compound; space group; system; theory; result; observed
Ni6Al7In2; R3; -; DFT (PBE); "a 7.112 Å; cell length c 15.22 Å; ρ_calc 5.757 g/cc; mean nearest-neighbour (NN) spacing 2.461 Å; shortest center-to-vertex distance in the Ni coordination polyhedron 2.431 Å; maximum first-shell bond length around nickel 2.834 Å"; -
TiSi2O6; C2; +1.6% biaxial strain in the (001) plane; DFT (PBEsol); "a 9.554 Å; b-axis lattice constant 5.045 Å; cell length c 5.668 Å; ρ_calc 2.433 g/cc; mean nearest-neighbour (NN) spacing 1.648 Å; shortest center-to-vertex distance in the Si coordination polyhedron 1.628 Å"; -
Cd3Zn2Se5; R3m; +1.5% biaxial strain in the (11-20) plane; r2SCAN meta-GGA; "a 4.226 Å; cell length c 52.73 Å; ρ_calc 5.348 g/cc; mean nearest-neighbour (NN) spacing 2.559 Å; shortest center-to-vertex distance in the Se coordination polyhedron 2.464 Å; maximum first-shell bond length around selenium 2.671 Å"; -
YPb2; Cmce; -; DFT (PBEsol); "a 6.336 Å; b-axis lattice constant 6.385 Å; cell length c 16.72 Å; ρ_calc 9.885 g/cc; mean nearest-neighbour (NN) spacing 3.177 Å"; -
In4GaPSb4; Cm; +2% biaxial strain in the (010) plane; DFT (PBE); "a 15.34 Å; b-axis lattice constant 4.488 Å; cell length c 11.32 Å; ρ_calc 5.142 g/cc; mean nearest-neighbour (NN) spacing 2.715 Å; shortest center-to-vertex distance in the Sb coordination polyhedron 2.720 Å"; -
SnGeS2Se2; -; two-dimensional (2D) nanosheet; DFT (PBEsol); "a 3.606 Å; b-axis lattice constant 6.258 Å; mean nearest-neighbour (NN) spacing 2.505 Å; out-of-plane distance between the outermost atoms 3.012 Å"; -
Pb2SnTiO6; P4/mmm; at 6 GPa; DFT (PBEsol); "a 5.587 Å; cell length c 3.971 Å; ρ_calc 9.069 g/cc; mean nearest-neighbour (NN) spacing 2.117 Å; shortest center-to-vertex distance in the Sn coordination polyhedron 1.986 Å; maximum first-shell bond length around tin 2.026 Å"; -
CuAu-ordered GaAlN2; -; -1.5% uniaxial strain along [001]; DFT (PBE); "a 3.185 Å; cell length c 4.395 Å; ρ_calc 4.646 g/cc; mean nearest-neighbour (NN) spacing 1.920 Å; shortest center-to-vertex distance in the Ga coordination polyhedron 1.966 Å; maximum first-shell bond length around gallium 1.966 Å"; -
Mn2PCl; P3m1; spins ferromagnetic; DFT (PBEsol); "a 3.159 Å; cell length c 7.471 Å; ρ_calc 4.535 g/cc; mean nearest-neighbour (NN) spacing 2.251 Å"; -
MnFe2Pd3; P4/mmm; -; DFT (PBE); "a 2.775 Å; cell length c 11.11 Å; ρ_calc 9.435 g/cc; mean nearest-neighbour (NN) spacing 2.689 Å; shortest center-to-vertex distance in the Mn coordination polyhedron 2.724 Å; maximum first-shell bond length around manganese 2.775 Å"; -
InGaSeTe; Ima2; -; r2SCAN meta-GGA; "a 6.944 Å; b-axis lattice constant 7.995 Å; cell length c 8.387 Å; ρ_calc 5.579 g/cc; mean nearest-neighbour (NN) spacing 2.828 Å; shortest center-to-vertex distance in the Te coordination polyhedron 2.833 Å"; -
zinc-blende GaN; -; +0.5% uniaxial strain along [111]; DFT (PBEsol); "a 4.501 Å; ρ_calc 6.098 g/cc; mean nearest-neighbour (NN) spacing 1.948 Å; shortest center-to-vertex distance in the Ga coordination polyhedron 1.948 Å; maximum first-shell bond length around gallium 1.952 Å; avg. transverse strain εT -0.087 %"; "unstrained GaN (3C, F-43m): a = 4.52 Å (298 K); unstrained GaN (zincblende, F-43m): density = 6.095 g/cm³"